First-principles data

Crystal; System; Functional; Remark; Binding energy of occupied level 7 (counted from the highest, with levels of like energy grouped) [eV]; Binding energy of occupied level 8 (counted from the highest, with levels of like energy grouped) [eV]; Binding energy of occupied level 9 (counted from the highest, with levels of like energy grouped) [eV]; Binding energy of occupied level 10 (counted from the highest, with levels of like energy grouped) [eV]; Binding energy of occupied level 11 (counted from the highest, with levels of like energy grouped) [eV]; Binding energy of occupied level 12 (counted from the highest, with levels of like energy grouped) [eV]
gaseous Ru(PhEt)(dmbd); name: (2,3-dimethylbutadiene)(ethylbenzene)ruthenium; G0W0@ωB97X-D3(BJ)//ωB97X-D3(BJ); not checked against measurements; 10.4; 11.8; 12.1; 12.2; 12.7; 13.0